First-principles data

| crystal | space group | case | functional | result |
|---|---|---|---|---|
| Ba₃SrTa₂O₉ | P-3m1 | under biaxial strain of +1% in the (0001) plane | r²SCAN | lowest Γ-point phonon frequency excluding acoustic modes (imaginary reported as negative) -87.03 1/cm; mean high-frequency relative permittivity 4.106; mean long-wavelength refractive index 2.026; birefringence (n_e − n_o) -0.054 |
| LiNO₃ | R-3c | - | r²SCAN | lowest Γ-point phonon frequency excluding acoustic modes (imaginary reported as negative) 137.9 1/cm |